Simulation summary

compound	space group	system	functional	result
BaSrO8	No. 10	1/1 superlattice	SCAN+rVV10	electronic density of states near the Fermi level (within about 0.4 eV) 1.119 states/eV per atom
TaNbFe4Pt2	No. 123	1/1 superlattice	DFT (r2SCAN)	electronic density of states near the Fermi level (within about 0.4 eV) 0.536 states/eV per atom; spin polarization P close to the Fermi level -72.46 %; largest atomic spin magnetic moment 2.050 Bohr magnetons